Simulation summary

hexagonal LiO(0001)/orthorhombic SrCaSn(100) by r2SCAN+rVV10 with HSE06 band edges => ΔE_v (film relative to the substrate) -2.52 eV, ΔE_c (film relative to the substrate) 1.22 eV
cubic BAs(111)B/cubic Tl2PtCl6(111) by r2SCAN+rVV10 with HSE06 band edges => ΔE_v (film relative to the substrate) 1.62 eV, ΔE_c (film relative to the substrate) 0.811 eV
trigonal CaMg2N2(0001)/hexagonal AlN(0001)A by r2SCAN+rVV10 with HSE06 band edges => ΔE_v (film relative to the substrate) 1.66 eV, ΔE_c (film relative to the substrate) -0.681 eV
orthorhombic ZnCl2(100)/orthorhombic CsS(011) by r2SCAN+rVV10 with HSE06 band edges => ΔE_v (film relative to the substrate) -2.35 eV, ΔE_c (film relative to the substrate) 0.518 eV
trigonal PtS2(0001)/rhombohedral Al2O3(0001) by r2SCAN+rVV10 with HSE06 band edges => ΔE_v (film relative to the substrate) 1.26 eV, ΔE_c (film relative to the substrate) -5.74 eV
rhombohedral NaYS2(10-11)/tetragonal Bi2O2Se(101) by r2SCAN+rVV10 with HSE06 band edges => ΔE_v (film relative to the substrate) -1.05 eV, ΔE_c (film relative to the substrate) 1.19 eV
tetragonal SnF4(001)/cubic GaAs(110), coincidence cell 2 by r2SCAN+rVV10 with HSE06 band edges => ΔE_v (film relative to the substrate) -5.36 eV, ΔE_c (film relative to the substrate) -1.12 eV
rhombohedral IrF3(0001)/cubic Si(111) by r2SCAN+rVV10 with HSE06 band edges => ΔE_v (film relative to the substrate) -0.936 eV, ΔE_c (film relative to the substrate) 1.18 eV
cubic CaTe(100)/cubic AgI(110) by r2SCAN+rVV10 with HSE06 band edges => ΔE_v (film relative to the substrate) 0.635 eV, ΔE_c (film relative to the substrate) 0.384 eV
cubic ZnTe(110)/cubic Y3Al5O12(110) by r2SCAN+rVV10 with HSE06 band edges => ΔE_v (film relative to the substrate) 2.98 eV, ΔE_c (film relative to the substrate) -1.23 eV
cubic SrTiO3(100)/tetragonal BaMoO4(001) by r2SCAN+rVV10 with HSE06 band edges => ΔE_v (film relative to the substrate) 1.60 eV, ΔE_c (film relative to the substrate) -0.590 eV
cubic RbF(100)/monoclinic HfO2(111) by r2SCAN+rVV10 with HSE06 band edges => ΔE_v (film relative to the substrate) -2.13 eV, ΔE_c (film relative to the substrate) -0.0518 eV
hexagonal AlN(10-10)/tetragonal TbVO4(110) by r2SCAN+rVV10 with HSE06 band edges (remark: 4f levels left out) => ΔE_v (film relative to the substrate) 2.25 eV, ΔE_c (film relative to the substrate) 3.44 eV
cubic InP(100)/tetragonal ThOTe(001) by r2SCAN+rVV10 with HSE06 band edges => ΔE_v (film relative to the substrate) 0.446 eV, ΔE_c (film relative to the substrate) 1.29 eV
orthorhombic PbBr2(001)/cubic GaAs(111)B by r2SCAN+rVV10 with HSE06 band edges => ΔE_v (film relative to the substrate) -2.02 eV, ΔE_c (film relative to the substrate) 0.188 eV
orthorhombic BaTiO3(010)/orthorhombic YScO3(001) by r2SCAN+rVV10 with HSE06 band edges => ΔE_v (film relative to the substrate) -0.536 eV, ΔE_c (film relative to the substrate) -3.32 eV
cubic LiI(110)/tetragonal InGaAs2(100) [zincblende (110)] by r2SCAN+rVV10 with HSE06 band edges => ΔE_v (film relative to the substrate) -1.55 eV, ΔE_c (film relative to the substrate) 2.86 eV
cubic KCl(100)/tetragonal SrS2(112), coincidence cell 2 by r2SCAN+rVV10 with HSE06 band edges => ΔE_v (film relative to the substrate) -3.37 eV, ΔE_c (film relative to the substrate) 0.851 eV
monoclinic ScTaO4(110)/cubic BN(110) by r2SCAN+rVV10 with HSE06 band edges => ΔE_v (film relative to the substrate) -1.91 eV, ΔE_c (film relative to the substrate) -1.91 eV
trigonal PtS2(0001)/InSe(0001) [P6_3/mmc] by r2SCAN+rVV10 with HSE06 band edges => ΔE_v (film relative to the substrate) -0.187 eV, ΔE_c (film relative to the substrate) -0.109 eV
Fm-3m NaF(100) on I4/mmm Na4OI2(001) by r2SCAN+rVV10 with HSE06 band edges => ΔE_v (film relative to the substrate) -3.69 eV, ΔE_c (film relative to the substrate) 1.42 eV
hexagonal GaN(0001)A/trigonal CaMg2N2(0001), coincidence cell 2 by r2SCAN+rVV10 with HSE06 band edges => ΔE_v (film relative to the substrate) 0.337 eV, ΔE_c (film relative to the substrate) 0.230 eV
cubic CaF2(110)/tetragonal Ga2AsP(112) [zincblende (110)], coincidence cell 2 by r2SCAN+rVV10 with HSE06 band edges => ΔE_v (film relative to the substrate) -5.59 eV, ΔE_c (film relative to the substrate) 2.15 eV
orthorhombic YAlO3(001)/cubic La2Hf2O7(110) by r2SCAN+rVV10 with HSE06 band edges => ΔE_v (film relative to the substrate) -0.201 eV, ΔE_c (film relative to the substrate) 1.25 eV
trigonal HfS2(0001)/trigonal ZrS2(0001) by r2SCAN+rVV10 with HSE06 band edges => ΔE_v (film relative to the substrate) -0.0513 eV, ΔE_c (film relative to the substrate) 0.124 eV
cubic SrO(100)/rhombohedral SbI3(10-11) by r2SCAN+rVV10 with HSE06 band edges => ΔE_v (film relative to the substrate) 0.686 eV, ΔE_c (film relative to the substrate) 3.27 eV
P42/nmc ZrO2(100) on Pa-3 MgSe2(110) by r2SCAN+rVV10 with HSE06 band edges => ΔE_v (film relative to the substrate) -2.97 eV, ΔE_c (film relative to the substrate) 0.0528 eV
InSe(0001) [P6_3/mmc]/cubic HfO2(111) by r2SCAN+rVV10 with HSE06 band edges => ΔE_v (film relative to the substrate) 2.06 eV, ΔE_c (film relative to the substrate) -2.25 eV
Fm-3m NaBr(100) on P4/nmm LaOBr(001) by r2SCAN+rVV10 with HSE06 band edges => ΔE_v (film relative to the substrate) 0.390 eV, ΔE_c (film relative to the substrate) 0.703 eV
R3m MoS2(0001) on P63mc ZnO(0001)A by r2SCAN+rVV10 with HSE06 band edges => ΔE_v (film relative to the substrate) 0.119 eV, ΔE_c (film relative to the substrate) -0.992 eV
cubic BP(110)/cubic BN(110) by r2SCAN+rVV10 with HSE06 band edges => ΔE_v (film relative to the substrate) 2.42 eV, ΔE_c (film relative to the substrate) -1.42 eV
tetragonal MgF2(100)/cubic NaH(100) by r2SCAN+rVV10 with HSE06 band edges => ΔE_v (film relative to the substrate) -5.63 eV, ΔE_c (film relative to the substrate) -0.891 eV